Simulation summary

compound, space group, system, method, remark, net magnetic moment μ [μ_B/atom]
orthorhombic Fe-Mo-Mn compound Fe2MoMn, No. 71, -, r²SCAN, doubtful, 1.46
tetragonal Cs2IrClBr5, No. 107, -, LDA, doubtful: the smearing may have much effect on the result, 0.04
Co2TlSe2, I4/mmm, -, HSE06, -, 0.94
monoclinic V-Pt compound VPt3(001) slab, No. 11, 8.9 Å film, PBEsol, -, 0.09